Simulation summary

compound  system  theory  remark  result
gaseous MnCl2  name: manganese dichloride  G0W0@ωB97X-D3(BJ)//ωB97X-D3(BJ)  not checked against measurements  ionisation energy of occupied level 1, counted from the highest, degenerate levels grouped 11.2 eV; ionisation energy of occupied level 2, counted from the highest, degenerate levels grouped 11.8 eV; ionisation energy of occupied level 3, counted from the highest, degenerate levels grouped 11.9 eV; ionisation energy of occupied level 4, counted from the highest, degenerate levels grouped 12.0 eV; ionisation energy of occupied level 5, counted from the highest, degenerate levels grouped 12.0 eV; ionisation energy of occupied level 6, counted from the highest, degenerate levels grouped 12.4 eV
gaseous ICN  name: cyanogen iodide  G0W0@ωB97X-D3(BJ)//ωB97X-D3(BJ)  -  ionisation energy of occupied level 1, counted from the highest, degenerate levels grouped 11.1 eV; ionisation energy of occupied level 2, counted from the highest, degenerate levels grouped 13.5 eV; ionisation energy of occupied level 3, counted from the highest, degenerate levels grouped 13.8 eV; ionisation energy of occupied level 4, counted from the highest, degenerate levels grouped 16.9 eV